| formula | symmetry | theory | remark | result | experiment |
|---|---|---|---|---|---|
| rhombohedral Ti-Nb-Co-Ni compound Ti2NbCo6Ni3 | No. 160 | SevenNet-l3i5 (machine-learned potential) | - | min. optical phonon freq. at Γ (imag. as negative) 68.24 1/cm | - |
| cubic chromium silicide (CrSi) | No. 221 | LDA | - | formation energy per atom -0.11 eV per atom | CrSi (P213): formation enthalpy = -15 kcal/mol (298 K) |
| trigonal rubidium manganese vanadium fluoride (RbMnVF6) | No. 149 | r²SCAN | doubtful: the run may have ended in a false, metastable or unconverged electronic or spin state | formation energy per atom -3.10 eV per atom | - |
| In4Al2Sb3As3 | P3m1 | PET-MAD-S 1.6 (machine-learned potential) | without LO-TO splitting | highest optical phonon frequency at Γ 359 1/cm | - |
| cubic Cr-Co compound CrCo3 | No. 221 | r2SCAN+SOC | - | D(E) averaged from about 0.2 eV below to about 0.2 eV above EF 1.361 states/eV per atom | - |
| monoclinic rubidium zinc chloride (RbZn2Cl5) | No. 5 | GGA-PBEsol | - | formation energy per atom -1.41 eV per atom | - |
| trigonal In5GaN3As3 | No. 156 | MACE-MPA-0 (machine-learned potential) | without LO-TO splitting | highest optical phonon frequency at Γ 335 1/cm | - |
| orthorhombic Cu-Zn-Bi compound CuZnBi | No. 63 | rev-vdW-DF2 | - | volume 20.4 Å^3/atom | - |